DFT results

Calculations on InGa2B3As6 (P3m1, no. 156) with DFT-HSE06 (remark: doubtful: it includes the strain energy of another functional's geometry) yield a formation energy of 0.02 eV per atom.
Calculations on GaAl4PAs4 (Imm2, no. 44) with r2SCAN-L yield a formation energy of -0.59 eV per atom.
Calculations on Ag5PS4Cl2 (Amm2, no. 38) with DFT (LDA) (remark: doubtful: it includes the strain energy of another functional's geometry) yield a formation energy of -0.35 eV per atom.
With DFT-r2SCAN, we obtain for Zn5In2O8 (I-4m2, no. 119) a formation energy of -1.54 eV per atom.